1. Cu2GaAlO4 (C2/m), (010) surface, 5.9 Å film: GGA-PBE mean distance to the nearest neighbour 1.851 Å, distance between the film's outermost nuclei 4.608 Å, shortest distance between two atoms 1.779 Å